Simulation summary

Calculations on O11S2V2 (C2) with HSE06 yield a calculated band gap Eg of 2.54 eV. With r2SCAN, we obtain for SrPdTe (P213) a calculated band gap Eg of 0.65 eV.